Calculated properties

HfS4Ti (100) surface (space group P2_1, No. 4), 5.8 Å thin film; HSE12; theoretical electronic band gap 1.0 eV
CrKNa2O4 (100) surface (space group I-42m, No. 121), 8.6 Å thin film; r²SCAN+rVV10; largest atomic spin magnetic moment 0.899 μB